Within PBEsol, harmonic, CsLi$_{3}$Hg$_{2}$S$_{4}$ (space group I$\bar{4}$m2) is found to have a softest optical mode frequency at q = 0 in GGA-PBEsol (negative if unstable) of 27 cm⁻¹, a PBEsol wavenumber of the highest mode at q = 0 with no LO-TO correction of 394 cm⁻¹, a lowest phonon frequency at cell-doubling q-points (PBEsol, negative if imaginary) of 18 cm⁻¹, an ω$_{max}$ (PBEsol phonons) of 401 cm⁻¹, a PBEsol mean phonon frequency ⟨ω⟩ of 186 cm⁻¹ and a ratio of upper to lower edge frequency of the lowest phonon band gap (PBEsol, 1 if no gap) of 1.
CeB$_{2}$C$_{2}$ (space group P4/mbm) was studied in PBE, where its magnetic moment equals 0.14 μ_B/atom.
LaCuO3 (space group R-3c) was studied in r2SCAN+rVV10, where its formation energy from the elements equals -2.34 eV per atom.
Rb$_{2}$NiPdF$_{6}$ (space group I4/mmm) was studied in HSE06, where its calculated direct gap E$_{g}$^dir equals 3.37 eV and its D$_{calc}$ equals 4.64 g/cc.